{"compound": "trigonal InGaAs2", "space_group": "P3m1", "method": "MACE-MPA-0 (machine-learned potential)", "mean atomic volume [A^3/atom]": 26.9}
{"compound": "tetragonal Ba2Sb", "space_group": "I4/mmm", "system": "shear strain of +1.8% between the [110] and [001] directions", "method": "PET-MAD-S 1.6 (machine-learned potential)", "strain-induced change in total energy [meV/atom]": 0.616, "shear stress τ [GPa]": 0.261}
{"compound": "orthorhombic W2F5", "space_group": "Imma", "method": "DFT (PBE)", "remark": "doubtful: a missing or small moment may come from starting with too little spin, or none", "DOS near E_F (about ±0.4 eV) [states/eV per atom]": 0.863}
{"compound": "trigonal CaGaSnH", "space_group": "P3m1", "method": "DFT (PBE)", "remark": "doubtful: the gap is so narrow that the bands may be inverted", "electron effective mass m* [mₑ]": 0.19}
{"compound": "rhombohedral Ge3Ga2S6", "space_group": "R3m", "method": "DFT (LDA)", "heat of formation [eV atom⁻¹]": -0.56}
{"compound": "Bi2Te2Se", "system": "2D sheet, biaxial strain ε_∥ = +0.8%", "method": "DFT (PBEsol)", "EA [eV]": 4.72}
{"compound": "GeSiO4", "space_group": "Cmmm", "method": "DFT (PBEsol)", "Debye characteristic temperature from elastic data [K]": 904.6}
{"compound": "orthorhombic HfTi3O8", "space_group": "C222", "method": "HSE03", "calculated band-gap energy [eV]": 3.54}
{"compound": "cubic LuGe2TaO6", "space_group": "Fm-3m", "method": "DFT (PBEsol)", "remark": "doubtful", "orientationally averaged effective hole mass (harmonic average) [mₑ]": 1.642}
{"compound": "rhombohedral Pb2TeS", "space_group": "R-3m", "system": "uniaxial strain ε = -1% along [11-20]", "method": "DFT (PBEsol)", "avg. transverse strain ε_T [%]": 0.334}
{"compound": "antifluorite dilithium selenide", "method": "PBEsol+D3", "calculated direct band gap [eV]": 3.228}
{"compound": "triclinic SbI3Cl8", "space_group": "P-1", "system": "uniaxial strain ε = -0.5% along [100]", "method": "optB88-vdW", "calculated direct band gap [eV]": 0.901}
{"compound": "monoclinic CdNiCl4", "space_group": "C2/m", "system": "uniaxial strain ε = +2.4% along [010]", "method": "DFT (LDA)", "mean atomic volume [A^3/atom]": 20.3}
{"compound": "CoCuAl", "space_group": "Imma", "method": "PET-OMat-S (machine-learned potential)", "remark": "without LO-TO splitting", "maximum zone-center phonon frequency (no LO-TO splitting) [1/cm]": 407}
{"compound": "tetragonal Sc2InAl2N5", "space_group": "I4/mmm", "system": "uniaxial strain ε = +1% along [001]", "method": "MACE-MPA-0+D3(BJ) (machine-learned potential)", "mean atomic volume [A^3/atom]": 10.6}
{"compound": "Cd2HgS3", "space_group": "P3m1", "system": "-1% biaxial strain in the (0001) plane", "method": "DFT (PBE)", "mean atomic volume [A^3/atom]": 26.1}